Simulation summary

With r2SCAN with semicore states, we obtain for an O atom (bonded to 3 In at 2.07 to 2.12 Å) in amorphous indium gallium zinc oxide with an atomic ratio of In:Ga:Zn = 3:2:1 (defect-free, quenched sample 3) (remark: such values missed their lab check; a learned potential made the glass) a ¹⁷O quadrupolar coupling constant C_Q of 5.71 MHz. Calculations on an O atom (bonded to 1 In, 1 Ga and 1 Zn; 3.94 Å from the defect) at an O vacancy (charge 0; the missing O was bonded to 1 In and 2 Zn; nearest metals Zn at 1.2 Å, In at 1.8 Å, Zn at 2.5 Å, Zn at 3.3 Å and Zn at 3.3 Å) in amorphous indium gallium zinc oxide with an atomic ratio of In:Ga:Zn = 2:1:3 with r2SCAN meta-GGA (remark: such values missed their lab check; a learned potential made the glass) yield a ¹⁷O quadrupolar coupling constant C_Q of 4.98 MHz and a η (EFG) of 0.49. Calculations on an O atom (bonded to 3 Ga at 1.84 to 2.07 Å) in amorphous Ga-Zn oxide (Ga:Zn = 5:1) (defect-free, quenched sample 7) with LAK on r2SCAN geometries (remark: such values missed their lab check; a learned potential made the glass) yield a ¹⁷O quadrupolar coupling constant C_Q of 4.86 MHz. With r2SCAN meta-GGA, we obtain for an O atom (bonded to 4 In; 3.60 Å from the defect) at an O vacancy holding one H (charge -1; as H on metal; the missing O was bonded to 4 In; nearest metals In at 1.9 Å, In at 1.9 Å, In at 2.2 Å, In at 2.7 Å and In at 3.9 Å) in amorphous indium gallium zinc oxide with an atomic ratio of In:Ga:Zn = 4:1:1 (remark: such values missed their lab check; a learned potential made the glass; it may ionize in a larger cell; metals trap two of the electrons, and in HSE06 such forms are almost never as stable as charge +1; the sign means little, as η is near 1) a ¹⁷O quadrupolar coupling constant C_Q of -3.16 MHz and a η (EFG) of 0.91. Calculations on an O atom (bonded to 3 Ga; 2.56 Å from the defect) at interstitial H (charge -1; as H on metal; nearest metals Zn at 1.6 Å, Ga at 1.8 Å, Ga at 2.9 Å, Zn at 3.1 Å and Zn at 3.2 Å) in Ga-Zn-O in the amorphous phase (Ga:Zn at. ratio 2:1) with LAK on r2SCAN geometries (remark: such values missed their lab check; a learned potential made the glass; usually not the lowest form at this charge) yield a ¹⁷O quadrupolar coupling constant C_Q of 5.36 MHz. With r2SCAN meta-GGA, we obtain for an O atom (bonded to 3 In and 1 Ga; 2.88 Å from the defect) at interstitial H (charge +1; as a hydroxyl; nearest metals Ga at 2.4 Å, Zn at 2.5 Å, In at 2.6 Å, In at 3.1 Å and Zn at 3.1 Å) in amorphous InGaZnO4 (cooled at 3 K/ps) (remark: such values missed their lab check; a learned potential made the glass) a ¹⁷O quadrupolar coupling constant C_Q of 2.39 MHz and a η (EFG) of 0.46. With LAK on r2SCAN geometries, we obtain for an O atom (bonded to 3 In and 1 Zn at 2.05 to 2.35 Å) in In-Zn-O in the amorphous phase (In:Zn at. ratio 5:1) (defect-free, quenched sample 7) (remark: such values missed their lab check; a learned potential made the glass) a ¹⁷O quadrupolar coupling constant C_Q of 1.84 MHz. With HSE06 on r2SCAN geometries, we obtain for an O atom (bonded to 1 In, 1 Ga and 1 Zn; to 2 In, 1 Ga and 1 Zn without the defect; 3.19 Å from the defect) at an O vacancy (charge +2; the missing O was bonded to 2 In and 1 Zn; nearest metals In at 2.2 Å, In at 2.3 Å, Zn at 2.5 Å, Zn at 2.9 Å and Ga at 3.5 Å) in amorphous indium gallium zinc oxide with an atomic ratio of In:Ga:Zn = 2:1:2 (remark: such values missed their lab check; a learned potential made the glass) a ¹⁷O quadrupolar coupling constant C_Q of 4.59 MHz. Calculations on an O atom (bonded to 1 In and 3 Zn; 3.44 Å from the defect) at interstitial H (charge -1; as a hydroxyl; nearest metals Zn at 2.4 Å, Zn at 2.4 Å, Zn at 2.7 Å, Zn at 2.7 Å and Zn at 3.0 Å) in In-Zn-O in the amorphous phase (In:Zn at. ratio 1:5) with HSE06 on r2SCAN geometries (remark: such values missed their lab check; a learned potential made the glass; it may ionize in a larger cell; metals trap two of the electrons, and in HSE06 such forms are almost never as stable as charge +1; includes a lasting rearrangement of the glass) yield a ¹⁷O quadrupolar coupling constant C_Q of 2.75 MHz. Calculations on an O atom (bonded to 1 In, 1 Ga and 2 Zn; 3.50 Å from the defect) at interstitial H (charge -1; as H on metal; nearest metals In at 1.8 Å, In at 1.9 Å, Zn at 2.8 Å, Ga at 2.9 Å and Zn at 3.2 Å) in amorphous In-Ga-Zn oxide (In:Ga:Zn = 5:1:3) with r2SCAN meta-GGA (remark: such values missed their lab check; a learned potential made the glass; usually not the lowest form at this charge) yield a ¹⁷O quadrupolar coupling constant C_Q of 2.14 MHz and a η (EFG) of 0.24. Calculations on an O atom (bonded to 2 In and 1 Ga; 2.79 Å from the defect) at interstitial H (charge -1; as H on metal; nearest metals In at 1.9 Å, In at 2.0 Å, Ga at 2.7 Å, In at 3.1 Å and Zn at 3.2 Å) in amorphous In-Ga-Zn oxide (In:Ga:Zn = 2:3:1) with r2SCAN meta-GGA (remark: such values missed their lab check; a learned potential made the glass; usually not the lowest form at this charge; includes a lasting rearrangement of the glass) yield a ¹⁷O quadrupolar coupling constant C_Q of 5.33 MHz and a η (EFG) of 0.19. With HSE06 on r2SCAN geometries, we obtain for an O atom (of a hydroxyl; neighbours In at 2.11 Å (which has 5 O), In at 2.12 Å (6 O); H at 0.973 Å; 0.97 Å from the defect) at interstitial H (charge +1; as a hydroxyl; nearest metals In at 2.7 Å, In at 2.7 Å, In at 2.8 Å, Ga at 3.0 Å and Ga at 3.4 Å) in amorphous In-Ga oxide (In:Ga = 1:1) (remark: such values missed their lab check; a learned potential made the glass; the sign means little, as η is near 1) a ¹⁷O quadrupolar coupling constant C_Q of -5.69 MHz and a η (EFG) of 0.96. Calculations on an O atom (bonded to 3 In and 1 Zn at 1.94 to 2.33 Å) in In-Zn-O in the amorphous phase (In:Zn at. ratio 2:1) (defect-free, quenched sample 3) with r2SCAN with semicore states (remark: such values missed their lab check; a learned potential made the glass; the sign means little, as η is near 1) yield a ¹⁷O quadrupolar coupling constant C_Q of 2.11 MHz. Calculations on an O atom (bonded to 2 Ga and 2 Zn; 2.59 Å from the defect) at an O vacancy holding one H (charge -1; as H on metal; the missing O was bonded to 1 Ga and 3 Zn; nearest metals Zn at 1.7 Å, Ga at 1.8 Å, Zn at 2.1 Å, Zn at 2.1 Å and Ga at 3.4 Å) in amorphous indium gallium zinc oxide with an atomic ratio of In:Ga:Zn = 1:3:6 with r2SCAN meta-GGA (remark: such values missed their lab check; a learned potential made the glass; it may ionize in a larger cell; metals trap two of the electrons, and in HSE06 such forms are almost never as stable as charge +1) yield a ¹⁷O quadrupolar coupling constant C_Q of -2.42 MHz and a η (EFG) of 0.23. With HSE06 on r2SCAN geometries, we obtain for an O atom (bonded to 4 In; to 3 In without the defect; 3.02 Å from the defect) at interstitial H (charge -1; as a hydroxyl; nearest metals In at 2.6 Å, In at 2.7 Å, In at 2.8 Å, In at 2.8 Å and In at 2.9 Å) in amorphous In2O3 (remark: such values missed their lab check; a learned potential made the glass; metals trap two of the electrons, and in HSE06 such forms are almost never as stable as charge +1; includes a lasting rearrangement of the glass) a ¹⁷O quadrupolar coupling constant C_Q of 1.32 MHz. Calculations on an O atom (bonded to 4 In; 3.65 Å from the defect) at interstitial H (charge +1; as a hydroxyl; nearest metals Zn at 2.6 Å, In at 2.7 Å, In at 3.0 Å, In at 3.0 Å and In at 3.0 Å) in amorphous indium gallium zinc oxide with an atomic ratio of In:Ga:Zn = 2:1:1 with r2SCAN meta-GGA (remark: such values missed their lab check; a learned potential made the glass; includes a lasting rearrangement of the glass) yield a ¹⁷O quadrupolar coupling constant C_Q of -2.49 MHz and a η (EFG) of 0.30.